Calculated properties

r2SCAN + SOC gives TiFeCuGa in F-43m a MAE/V of -0.21 MJ/m³ and a magnetic anisotropy energy (MAE) of -0.067 meV per magnetic atom. r2SCAN + SOC predicts that CoNi4Ga5 in P4/mmm has an orbital moment per Co atom (M ∥ a) of 0.039 Bohr magnetons. r2SCAN + SOC gives Mn3Ti3S8 in R-3m a MAE/V of 0.063 MJ/m³ and a magnetic anisotropy energy (MAE) of 0.018 meV per magnetic atom. HSE06 predicts that Nd incorporated on the Cu sublattice in Cu2MgGeTe4 in I-42m, #121 (remark: further charges may be stable; 4f levels left out) has a (0/+2) thermodynamic transition level above the valence band edge of 0.41 eV and a (0/+2) thermodynamic transition level below the conduction band edge of 0.47 eV.